DFT results

clean (111) surface of copper, surface Cu atom (bonded to H and 9 Cu, and to Al of the adsorbate; 0.1 Å above the adsorbate-free surface's top heavy atom) beside the adsorbed product of the step AlHMe2 → AlMe2* + H*, coverage 1.14 per nm²
functional: RPBE ΔSCF on r2SCAN+rVV10 geometries
remark: its lab check passed, but had no case like this; the product may have lower forms
Cu 2p3/2 core-level binding energy relative to E_F (calibrated against one experimental peak): 933.01 eV
ΔBE(Cu 2p3/2) vs. the substrate peak: 0.20 eV